{"compound": "CaCo2(PO4)2", "space_group": "P-1", "method": "r2SCAN+U", "hole mass (at 14° from [1−10]) [m_e]": 14, "hole mass (at 5° from [111]) [m_e]": 38}
{"compound": "CsRhF6", "space_group": "R-3", "method": "r2SCAN shifted to the HSE06 gap", "refractive index at long wavelengths": 1.73, "electronic permittivity": 3.00, "refractive index at 589 nm": 2.13, "birefringence at long wavelengths": 0.056, "birefringence at 589 nm": 1.049, "onset of direct absorption at 1 per μm [eV]": 2.07}
{"compound": "SrPd6Ge4", "space_group": "P-6m2", "method": "r²SCAN", "nearest neighbours (Pd–Ge) [Å]": 2.51, "nearest neighbours (Sr–Ge) [Å]": 3.18}
{"compound": "TlYFeCl6", "space_group": "C2", "method": "r2SCAN+U+rVV10", "electron mass (at 15° from [101]) [m_e]": 5.4, "electron mass (at 14° from [10−1]) [m_e]": 25}
{"compound": "Zr4C3", "space_group": "C2/m", "method": "r²SCAN", "mean Bader basin volume (Zr) [Å³]": 15.0, "mean Bader basin volume (C) [Å³]": 15.1}
{"compound": "V2Se9", "space_group": "C2/c", "method": "r2SCAN+rVV10", "hole mass (at 29° from the normal to the bc plane) [m_e]": 2.7, "hole mass (at 29° from c) [m_e]": 10, "hole mass (along b) [m_e]": 17}
{"compound": "BeZnGe2As4", "space_group": "I-42m", "method": "r²SCAN", "shear modulus [GPa]": 50.8, "Young's modulus [GPa]": 124, "Poisson ratio": 0.22, "density [g/cm³]": 5.12, "hydrostatic bulk modulus [GPa]": 73.8, "universal anisotropy index": 0.38}
{"compound": "YHfCu2", "space_group": "P4/mmm", "method": "r²SCAN", "permittivity at 633 nm (ε1)": 0.01, "permittivity at 633 nm (ε2)": 12}
{"compound": "SrSnSe2", "space_group": "P21/c", "method": "r2SCAN+rVV10", "mean Bader charge (Sr) [e]": 1.52, "mean Bader charge (Sn) [e]": 0.83, "mean Bader charge (Se) [e]": -1.18}
{"compound": "C17H16N2O", "space_group": "P1", "method": "r2SCAN+rVV10", "mean electron effective mass [m_e]": 2.60}
{"compound": "Au2ZnAl", "space_group": "Cm", "method": "r²SCAN", "electrons per atom (filled shells, Au 5d)": 9.7, "band centre from the Fermi level (filled shells, Au 5d) [eV]": -5.55, "electrons per atom (filled shells, Zn 3d)": 10, "band centre from the Fermi level (filled shells, Zn 3d) [eV]": -7.97, "electrons per atom (filled shells, Al 3p)": 2.7, "band centre from the Fermi level (filled shells, Al 3p) [eV]": -4.62}
{"compound": "Tl3Sm3NpS8", "space_group": "R-3m", "method": "r2SCAN+rVV10", "electron mass (in the ab plane) [m_e]": 2.8}